At the DFT-PBEsol level, hexagonal GeSiO$_4$ (space group P$\bar{6}$m2, no. 187) shows a conduction-band effective mass of 0.51 m₀.
At the DFT-PBE level, rhombohedral Ni$_2$Ti$_2$N$_3$F$_3$ (space group R3, no. 146) (+1% (0001) biaxial strain) (remark: doubtful: the gap is so narrow that the bands may be inverted) shows a conduction-band effective mass of 1.68 m₀.
According to DFT-PBEsol, hexagonal Y$_2$InGaO$_6$ (space group P$\bar{6}$m2, no. 187) (+3% (0001) biaxial strain) has a conduction-band effective mass of 0.37 m₀.
At the DFT-PBEsol level, monoclinic CdHgZn$_2$S$_4$ (space group Cm, no. 8) (-3.6% (010) biaxial strain) shows a conduction-band effective mass of 0.11 m₀.